First-principles data

We ran vdW-DF3-opt1 on MgHgSnPbP4 (I-4) and found that its MgHgSn$_{2}$P$_{4}$–MgHgPb$_{2}$P$_{4}$ mixing energy (I$\bar{4}$ endmembers as reference) is 0.316 meV/atom.